Calculated properties

crystal, symmetry, case, theory, remark, result
OH-terminated α-cristobalite SiO2(101) with 4.9 single Si-OH groups per nm², -, "band of the rock of CH3 bonded to O (2 modes per cell) at the reacting site after the step O-H* + Hf(MeCp)2Me(OMe) → O-Hf(MeCp)Me(OMe)* + MeCpH, 1.6 nm² cell", PBEsol, not checked against measurements; the product may have lower forms, infrared intensity per cell for polarization perpendicular to the surface 16 km/mol
surface-hydroxylated anatase TiO2(001) (4.7 OH_t/nm²), -, "Si atom (bonded to 3 H and N; one of 2 alike) of intact adsorbed trisilylamine, coverage 0.78 per nm²", r2SCAN+rVV10, the real surface's full reconstruction is left out, bond length d(Si-H) 1.48 angstrom; bond length d(Si-N) 1.77 angstrom; height above the topmost non-hydrogen atom of the adsorbate-free surface 1.4 angstrom
product complex for the gas-phase ligand-exchange reaction SiF3CH2CH3 + Zn(C2H5)2 → SiF2(CH2CH3)2 + Zn(C2H5)F, -, singlet, ωB97X-D3(BJ), -, relative entropy at 298 K and 1 bar (vs. separated reactants) -166.0 J/(mol K); total Hirshfeld charge of the reactant 1 fragment -0.29 e
aqueous oxidation of the Si-Si bond of Si(OH)3-SiH2BH3⁻ (a cluster model of boron-doped silicon) by H2O2, -, "3 further explicit waters, etchant at 1 mol/L, one-step oxidation", B3LYP-D4/C-PCM, this method missed its lab check, free energy difference at 25 °C between the two points that fix the ωB97M-V barrier (upper minus lower) 107.9 kJ/mol
niobium trialuminide (NbAl3), No. 139, "Cl interstitial (Cl_i), most stable site, Cl taken from Cl2 gas", PBEsol on rescaled r2SCAN geometries, not checked against measurements, solution energy E_sol excluding zero-point energy 4.71 eV; energy of dissolution (r2SCAN ZPVE included) 4.75 eV
β-silicon nitride, No. 176, "Mg–B defect pair (Mg_Si–B_Si), charge -2, spin 1/2, about Cs symmetry, nucleus: Si with 4 N at 1.73 to 1.77 Å, 3.19 Å from the atom with the most spin, mean of 2 alike", HSE06, -, spin density integrated over the atom's Voronoi cell 0.000 electrons; d-orbital spin population in the atom's PAW sphere 0.001 electrons
a-In–Ga–Zn–O with cation ratio In:Ga:Zn = 3:2:1, -, "O atom (bonded to 2 In and 1 Ga; 3.07 Å from the defect) at an O vacancy (charge +2; the missing O was bonded to 3 In and 1 Zn; nearest metals In at 2.3 Å, In at 2.3 Å, Zn at 2.5 Å, In at 2.5 Å and Ga at 3.4 Å)", HSE06 on r2SCAN geometries, such values missed their lab check; a learned potential made the glass; includes a lasting rearrangement of the glass, C_Q (e²qQ/h) of ¹⁷O 5.34 MHz
amorphous GaZnO_x (Ga/Zn = 5/1), -, "Ga atom (bonded to 5 O; 3.18 Å from the defect) at an O vacancy (charge 0; the missing O was bonded to 2 Ga and 1 Zn; nearest metals Ga at 1.4 Å, Ga at 1.6 Å, Zn at 2.3 Å, Ga at 2.8 Å and Ga at 3.2 Å)", r2SCAN, such values missed their lab check; a learned potential made the glass, ⁷¹Ga quadrupole coupling constant (C_Q) -11.3 MHz; electric-field-gradient (EFG) asymmetry η 0.49
monoclinic hafnia, No. 14, "Se replacing O (Se_O), charge +3, spin 1/2, on the O site with 3 Hf at a mean 2.08 Å, about C1 symmetry, nucleus: O with 1 Se at 1.93 Å and 3 Hf at 2.17 to 2.30 Å, 1.93 Å from the atom with the most spin", HSE06, this charge is never the stable one, oxygen-17 hyperfine interaction tensor eigenvalue closest to zero -2.77 MHz; ¹⁷O principal hyperfine coupling constant (middle by magnitude) -4.89 MHz; largest-magnitude principal value of the ¹⁷O hyperfine tensor -79.8 MHz; core-polarization contribution to the ¹⁷O isotropic hyperfine coupling constant 20.6 MHz
"Hf0.5Zr0.5O2 with the monoclinic P21/c structure, N incorporated on 3.12% of anion sites, O-site vacancies (1.56%) providing charge compensation", -, "clamped to the polar phase's (001) plane at 0% biaxial strain, in its own lowest orientation, one quasi-random Hf16Zr16O61N2 cell", HSE06 on r2SCAN+rVV10 geometries, not checked against measurements, ΔE vs. polar Pca21 film -64.0 meV per formula unit
cleavage of the Si–O bond by aqueous F⁻ in the SiH(GeH3)2-OH cluster model of SiGe, -, "3 further explicit waters, etchant at 1 mol/L, associative path", ωB97M-V/C-PCM//B3LYP-D4, "this method missed its lab check; rough, as its top isn't a saddle", "free energy of activation ΔG_act (25 °C, max. rise from reactants or any prior minimum) 85.2 kJ/mol; log10 of the Eyring rate constant per bond (s⁻¹) at 25 °C and 1 M etchant -2.1"
hexagonal gallium nitride, -, "Ga–B defect pair (Ga_i–B_Ga), in its lowest form at each charge", HSE06, a charge isn't stable at this strain; not checked against measurements, "formation energy at +2% (001) biaxial strain relative to the unstrained crystal, q = 0 -574 meV"
the reaction Si3H8* → SiH3SiH2SiH2* + H* on Si-terminated C54-TiSi2(111) precovered with 3.7 N(CH3)2 per nm², -, 1.36 nm² cell, RPBE//rev-vdW-DF2, "not checked against measurements; an adsorbed state may be short-lived; it may split as it lands; the layer rearranges into a higher form than its reference, and a lower one may exist", ΔE of reaction with adsorbates at infinite separation 0.64 eV
one Ru atom coadsorbed with 0.25 monolayer of C on Pt(111), -, -, r2SCAN+rVV10, this method missed its lab check on metal adatoms; the program warned about an electronic state; the added element's arrangement is assumed, "E_ads (vs. isolated atom, negative = bound) -5.385 eV"
wurtzite aluminum nitride, No. 186, "P replacing N (P_N), net spin 1 μB at charge +1 and 0 μB at charge 0", HISS, such values missed their lab check, "vertical PL energy, conduction band electron captured by the defect at q = +1 4.34 eV; vertical optical transition energy for electron ionization at q = 0 6.11 eV; vertical PL energy, valence band hole captured by the defect at q = 0 0.50 eV; vertical optical ionization energy, hole to the valence band, initial charge state +1 2.28 eV"
elementary step SiH3Cl* → SiH2Cl* + H* on the Si termination of TaSi2(10-12) at 15.7 nm⁻² F precoverage, -, 1.53 nm² cell, harmonic transition-state theory on r2SCAN+rVV10//rev-vdW-DF2, "the same calculation in rev-vdW-DF2 missed its lab check on clean surfaces' barriers; the layer has a lower arrangement that the search missed; the surface itself rearranges; counts from the reactant's rearranged layer; the top may be too high, as its layer is in a higher form than the reactant's; the search may have missed a lower arrangement of the layer; may include a further rebuilding of the surface; the saddle is mainly another motion than the bond's breaking", "log10(s_r) at 300 °C, with s_r the reactive sticking coefficient without blocking by the layer -9.8"